CoTeSe (space group P3m1) | r²SCAN+rVV10 | states at Fermi level with spin-orbit coupling 0.48 per eV per atom
BaNiSbH2 (space group P63/mmc) | r2SCAN | states at Fermi level with spin-orbit coupling 0.32 per eV per atom